Simulation summary

- (10-12)-oriented ScAlTeO6 surface (No. 163), 2 O termination above 2 O and AlTe: r2SCAN meta-GGA γ_surf 1.32 J/m2
- (001)-oriented ordered Mg0.2Hg0.8Te surface (No. 119), a half-occupied layer of Hg termination above Te and Mg, from the bulk band edges: r2SCAN+rVV10 ionisation energy 5.17 eV
- ordered Mg0.25Cd0.75Br2 (No. 166): r2SCAN+rVV10 geometric thickness of one layer (without vdW radii) 3.16 Å, single-layer strain on separation from the parent crystal 0.0 %, interlayer distance in the bulk crystal 6.29 Å, shortest interlayer contact distance d_min 3.87 Å
- Ba2TiO4 (P21/c), (011) surface, ending in O over O and Ba: r2SCAN meta-GGA γ_surf 0.69 J/m2
- (0001)-oriented CrN2 surface (No. 194), N termination above Cr, from the bulk band edges: r2SCAN meta-GGA CBM depth below vacuum 6.24 eV
- Zr2CuZn3 (Pmm2), (001) surface, ending in half a plane of Zn over Zr and Zn and, on the other side, ending in half a plane of Zn over Zn, Zr and Cu: r2SCAN meta-GGA averaged surface energy E_surf 1.82 J/m2, average isotropic surface stress (positive = tensile) 1.9 N/m
- SrHfSi3O9 (No. 188), substitutional N impurity at the O site, site 6k at 0.42 0.29 0.25: DD-RSH-CAM charge-state transition level (0/−1) referenced to the VBM 4.54 eV, charge-state transition level (0/−1) under the CBM 4.40 eV
- (111)-oriented Tb3Tl5 surface (No. 63), Tl termination above Tl and Tb: r2SCAN meta-GGA azimuthally averaged tensile surface stress 1.3 N/m
- (001)-oriented Na2ZnV2O7 surface (No. 113), 2 Na termination above 2 O, from the bulk band edges: HSE06 hybrid DFT ionisation energy 6.55 eV
- (10-10)-oriented Ca9Sn3O2 surface (No. 164), CaSn termination above 2 Ca, from the bulk band edges: r2SCAN meta-GGA CBM depth below vacuum 3.15 eV
- beta-La2WO6 (P212121), N on O's site, site 4a at 0.0 0.29 0.82: HSE06 hybrid DFT charge-state transition level (+3/+2) referenced to the VBM 1.83 eV, charge-state transition level (+3/+2) under the CBM 2.91 eV
- SrTeO4 (Pbcn), Cl on O's site, site 8d at 0.21 0.33 0.13: HSE06 hybrid DFT charge-state transition level (+1/−1) referenced to the VBM 2.81 eV, charge-state transition level (+1/−1) under the CBM 1.51 eV